Computed values

tetragonal Au2AgAl (space group P4/mmm, No. 123) / HSE06 hybrid DFT (remark: doubtful: it includes the strain energy of another functional's geometry) / formation energy -0.3 eV per atom
rhombohedral BaCu (space group R-3m, No. 166), Y_Ba defect, 1 of 14 replaced / r²SCAN+SOC (remark: doubtful: it includes the strain energy of another functional's geometry) / substitution energy 0.2 eV
tetragonal W4Mo (space group I4/m, No. 87) / r2SCAN meta-GGA / density of states within about 0.4 eV of the Fermi level 0.475 states/eV per atom
rhombohedral La8Rh3Co (space group R-3m, No. 166) / HSE06 hybrid DFT / density of states within about 0.4 eV of the Fermi level 0.790 states/eV per atom